DFT results

Crystal; Symmetry; Case; Theory; E_vac − E_CBM [eV]; lab value
Ba3Al2As4; Pnma; (001) surface, ending in Ba over As, from the bulk band edges; r2SCAN+rVV10; 1.6; -
Ag2Te4O11(100) surface; #2; terminated by O (out of AgTeO4), with a half layer of Ag2Te2, O, O, AgTeO3 (out of AgTeO4) and 3 O beneath, from the bulk band edges; r2SCAN; 4.3; -
CdZn3Te4; P-43m; (100) surface, ending in half a plane of Zn over 2 Te, from the bulk band edges; r2SCAN+rVV10; 3.7; -
AlN(001) surface; #136; AlN-terminated, with AlN beneath, from the bulk band edges; HSE06; 1.4; AlN (P63mc): electron affinity = 1.9 eV
Hf(SeO3)2; P21/c; (011) surface, ending in O over Se and O, from the bulk band edges; HSE06; 3.2; -
CaSi2B2O8(001) surface; #62; CaB2O3-terminated, with 2 O beneath, from the bulk band edges; HSE06; 0.8; -
double perovskite Sr2NiUO6(10-1) surface; -; terminated by a half layer of O, with a half layer of O and O beneath, from the bulk band edges; HSE06; 3.2; -
Pd(SeO3)2(001) surface; #14; terminated by a half layer of O, with a half layer of O and Se beneath, from the bulk band edges; r2SCAN; 5.8; -